Calculations on a (100)-oriented ScTi3Ru6Si2 surface (space group Immm) with r2SCAN yield a work function of 4.31 eV.

Calculations on K2MnBAsO6 (space group P2_1) with r2SCAN+U yield a volume of 15.1 Å³/atom.